First-principles data

Ga dangling bond with N_3 back-bonding and an added F, near the Si₃N₄/Al₀.₂₅Ga₀.₇₅N interface on the polar faces, 0.6 Å into the Al0.25Ga0.75N from interface 1, the metal face, (0001), of Al0.25Ga0.75N against Si3N4
functional: DFT-r2SCAN
remark: one site in one model; shallow levels aren't counted; a lower structure may be missing; the passivant also bonds to other atoms; the carrier is trapped on other atoms nearby
equilibrium charge state with EF = E_VBM of Al₀.₂₅Ga₀.₇₅N: 1 e
q (EF at Al₀.₂₅Ga₀.₇₅N CBM): 0.00 e

Ga vacancy near the SiO₂/Al₀.₂₅Ga₀.₇₅N interface, polar faces, 0.8 Å into the Al0.25Ga0.75N from interface 1, the metal face, (0001), of Al0.25Ga0.75N against SiO2, at a site bonded to 3 N + 1 O
functional: DFT-HSE06
remark: one site in one model; shallow levels aren't counted; the defect moves or rebonds away from this site; includes a wider rearrangement of the stack
equilibrium charge state with EF = E_VBM of Al₀.₂₅Ga₀.₇₅N: 3 e
q (EF at Al₀.₂₅Ga₀.₇₅N CBM): -3 e